Calculations on AgBaAsS$_{4}$ (I$\bar{4}$) with DFT (PBEsol) (remark: doubtful: it relaxed to a cell whose proportions differ from the given one's by over 8%) yield a formation energy of -0.64 eV per atom.

With PBE+U, we obtain for GaEu$_{3}$P$_{3}$ (Cmce) a formation energy of -1.01 eV per atom.

With mBEEF, we obtain for Ta2V2CrRh (P-1) a density of states within about 0.4 eV of the Fermi energy of 0.753 states/eV per atom.

Calculations on NiCoTa (Cmcm) with HISS yield a wavenumber of the lowest-lying optical phonon at the Brillouin zone centre (negative if imaginary) of 121.9 1/cm.

With r2SCAN meta-GGA, we obtain for ZnV$_{8}$ (I4/mmm) (-0.5% uniaxial deformation along [100]) (remark: doubtful: the average over energy may be far from the value at the Fermi level itself, and can even change the other way) a density of states within about 0.2 eV of the Fermi energy of 1.169 states/eV per atom.

Calculations on Ag3PS4 (I-42m) (-1% biaxial strain in the (001) plane) with HSE06 hybrid DFT yield a lattice parameter a of 5.634 angstrom, a lattice constant c of 11.02 angstrom, a density ρ of 4.585 g/cm³, an average nearest-neighbour interatomic distance of 2.244 angstrom, a distance from phosphorus to the closest atom in its first coordination shell of 2.049 angstrom and a longest P–X distance (X = first-shell neighbor) of 2.049 angstrom.

With SevenNet-0 (machine-learned potential), we obtain for BiCdBa$_{6}$Sb (P$\bar{6}$) a Hill shear modulus of 7.44 GPa, a Young's modulus E in the Hill approximation of 19.85 GPa, a single-crystal elastic constant C11 of 30.31 GPa, a single-crystal elastic constant C12 of 17.86 GPa, a single-crystal elastic constant C13 of 15.69 GPa and a single-crystal elastic constant C33 of 23.05 GPa.

With DFT (PBEsol), we obtain for RhFe$_{4}$La$_{2}$B$_{4}$ (Fmmm) a density ρ of 7.866 g/cm³, an average nearest-neighbour interatomic distance of 2.183 angstrom, a lattice parameter a of 5.169 angstrom, a unit-cell edge length b of 9.802 angstrom, a lattice constant c of 10.79 angstrom and an average Fe-site bond length (4 nearest neighbors) of 2.022 angstrom.

With SevenNet-0 (machine-learned potential), we obtain for RuIrO4 (Pmn21) (+1.2% biaxial strain in the (001) plane) a strain energy per atom of 1.996 meV per atom and an average in-plane stress (tensile positive) of 2.542 GPa.

Calculations on IrKS$_{2}$ (R$\bar{3}$m) with SCAN yield an electron band mass of 0.41 m_e.

With r2SCAN meta-GGA, we obtain for a free-standing 2D crystal of ReOsO$_{6}$ a net magnetization of 0.15 μB/atom.

With r2SCAN meta-GGA, we obtain for ordered Cd$_{0.25}$Zn$_{0.75}$Pt (I4/mmm) a density of states within about 0.2 eV of the Fermi energy of 0.218 states/eV per atom.

With HSE06 hybrid DFT, we obtain for a free-standing 2D crystal of Sn$_{3}$TiSe$_{8}$ (-0.75% in-plane uniaxial strain perpendicular to the shortest lattice vector) a theoretical lowest direct bandgap of 1.257 eV, a strain energy per atom of 0.459 meV per atom and an in-plane uniaxial stress (+ tensile, − compressive) of -0.458 N/m.

With SCAN, we obtain for C$_{14}$H$_{8}$Fe$_{2}$N$_{6}$O$_{4}$S$_{4}$ (P$\bar{1}$) (8 GPa) a net magnetization of 0.05 μB/atom.

With SCAN, we obtain for Ti$_{4}$Mg$_{2}$CN (P$\bar{3}$m1) a density of states within about 0.2 eV of the Fermi energy of 0.609 states/eV per atom.

With optB88-vdW, we obtain for ordered LuTe$_{0.5}$S$_{0.5}$ (R3m) a density of states within about 0.2 eV of the Fermi energy of 0.170 states/eV per atom, a mean magnitude of the group velocity on the Fermi surface of 3.400 10⁵ m/s, a Hill shear modulus of 47.68 GPa, a Young's modulus E in the Hill approximation of 120.2 GPa, a ΔE relative to R$\bar{3}$m of -24.64 meV per atom and a Poisson's ratio (Voigt–Reuss–Hill average) of 0.260.

Calculations on ordered Pb$_{2}$CdSe$_{2.5}$Te$_{0.5}$ (P$\bar{3}$m1) with DFT-LDA yield a mean atomic volume of 26.0 Å³ per atom.

With LDA+U, we obtain for H$_{4}$NiO$_{2}$Br$_{2}$ (C2/m) a mean atomic volume of 12.1 Å³ per atom.

Calculations on BaRuO3 (P21/m) with DFT-LDA yield a formation energy of -2.10 eV per atom.

With PET-OMat-S (machine-learned potential), we obtain for InMg$_{2}$N (R$\bar{3}$m) a Hill shear modulus of 30.20 GPa, a Young's modulus E in the Hill approximation of 78.01 GPa, a single-crystal elastic constant C11 of 173.2 GPa, a single-crystal elastic constant C12 of 61.82 GPa, a single-crystal elastic constant C13 of 1.80 GPa and a single-crystal elastic constant C33 of 115.0 GPa.

Calculations on AuNi$_{2}$Pd$_{9}$ (P4/mmm) (9 GPa) with r2SCAN meta-GGA (remark: doubtful) yield a mean atomic volume of 14.0 Å³ per atom.

Calculations on Al$_{8}$Nb (I4/mmm) with HSE06 hybrid DFT yield a wavenumber of the lowest-lying optical phonon at the Brillouin zone centre (negative if imaginary) of 104.6 1/cm.

With MACE-MPA-0 (machine-learned potential), we obtain for Pt5PbGe (P4/mmm) a bulk modulus of 182 GPa.

Calculations on rock salt gallium(III) phosphide with PET-OMAD-S (machine-learned potential) yield a formation energy of -0.06 eV per atom. Measurements on GaP (cubic, F-43m) find a formation enthalpy of -102.5 kJ/mol (298 K).